Simulation summary

CuGaHg2SSe3 (P1) by vdW-DF-cx → energy of mixing from CuHg2GaSe4 and CuHg2GaS4 in the I-4 structure 0.762 meV/atom
AuNi3 (Pm-3m), lattice fixed to that of AuCu3 by DFT-LDA → density of states within about 0.2 eV of the Fermi level 1.877 states/eV per atom, mean Fermi velocity 1.777 10⁵ m/s, spin polarisation near the Fermi level -78.08 %, largest spin moment on one atom 0.506 μB
ordered CdCuAs0.75P0.25 (I4mm) by vdW-DF3-opt2 → density of states within about 0.4 eV of the Fermi level 0.282 states/eV per atom
SrIrFeB2 (I-4m2) by AM05+SOC → magnetic moment 0.10 μB per atom
Cd5HgZn2Se8 (P3m1) by GGA-PBEsol → bulk modulus 54 GPa
AuBa2CoN (P4/mmm) by optB88-vdW → volume 23.4 Å³ per atom
ordered Ga0.5Al0.5N (P4/nmm) by DD-PBE0 → calculated band gap 3.34 eV
Nb2RuTi2 (R-3m) by DFT-LDA (remark: doubtful: the cell and its end members may not have kept one structure) → energy of mixing from Ti4Ru and Nb4Ru in the R-3m structure 44.09 meV/atom
SrZrO2Se (P4mm) by GGA-PBEsol → hole mass (harmonic mean over directions) 0.930 m_e, shear modulus (Hill average) 37.11 GPa, Young's modulus (Hill average) 98.15 GPa, elastic constant C11 188.9 GPa, elastic constant C12 62.16 GPa
In2GaAsSb2 (P-4m2), at 2 GPa by HSE → calculated smallest direct gap 0.406 eV
AlPdPt2Ti3Zn2 (Amm2) by GGA-PBEsol → calculated band gap 0.00 eV
FeN (I4/mmm) by PBEsol+DMFT → largest lasting moment of a d shell in the paramagnet 1.905 μB, largest instantaneous moment of a d shell 2.463 μB, mass enhancement of the quasiparticles 4.044
ordered Mg0.5Zn1.5Pd (P6/mmm) by vdW-DF-C09 (remark: without LO-TO splitting) → highest zone-center phonon 357 cm⁻¹
NV3 (P6322) by r²SCAN → density of states within about 0.2 eV of the Fermi level 1.109 states/eV per atom
AlCoCuIr (F-43m) by SOGGA11 → magnetic moment 0.27 μB per atom
Hf2MoPt (Fm-3m) by HSE (remark: doubtful: it includes the strain energy of another functional's geometry) → formation energy -0.70 eV per atom
Ir2RhV (P4/mmm), -2% isotropic strain within the (110) plane by optB88-vdW → lowest optical phonon at the zone centre (negative if imaginary) 103.7 cm⁻¹
RuSn (Pm-3m) by GGA-PBEsol (remark: doubtful: differences from other cells or methods may come from unequal k-meshes, smearings or other settings) → mean linear thermal expansion coefficient at 300 K 9.921 10⁻⁶/K, mean Grüneisen parameter at 300 K 2.407
BeCu2GeTe4 (I-4) by PET-OMat-S (machine-learned potential) → formation energy -0.17 eV per atom
At4Cd4Cl3F (I-42m) by r²SCAN+D3(BJ) (remark: without LO-TO splitting) → highest zone-center phonon 304 cm⁻¹
In4SiGe3O14 (P1) by GGA-PBEsol → static dielectric constant 13.7
Cu3GaTi2 (P4/mmm), lattice fixed to that of Ti2Ru3Ga by GGA-PBEsol → calculated band gap 0.00 eV
ordered PbS0.4Te0.6 (C2/m) by GGA-PBEsol (remark: doubtful: it relaxed to a cell whose proportions differ from the given one's by over 8%) → bulk modulus 50 GPa
ordered Ta0.5Nb0.5W (Fm-3m) by GGA-PBEsol → formation energy -0.07 eV per atom
L12 Pd3Pt by HSE (remark: doubtful) → mean Fermi velocity 3.056 10⁵ m/s
Cu2ZnSiSSe3 (Cm), -0.8% biaxial strain in the (001) plane by GGA-PBEsol → volume 19.8 Å³ per atom
AlAsB3P3 (Pm) by HSE → calculated smallest direct gap 1.276 eV
CuLaNi4 (F-43m) by GGA-PBEsol → density of states within about 0.2 eV of the Fermi level 1.059 states/eV per atom
CdCu2GeSSeTe2 (Cm) by MS2 → calculated band gap 0.00 eV
C6NbTi5 (P-3m1), +1.5% [0001] uniaxial strain by GGA-PBEsol → density of states within about 0.4 eV of the Fermi level 0.225 states/eV per atom, energy relative to the unstrained cell 3.119 meV/atom, uniaxial stress, positive in tension 6.684 GPa
ScCu2Zn (Fm-3m) by HISS → density of states within about 0.2 eV of the Fermi level 0.461 states/eV per atom, mean Fermi velocity 6.510 10⁵ m/s
ordered MgSe0.6Te0.4 (Imm2) by mBJ → hole mass (harmonic mean over directions) 0.746 m_e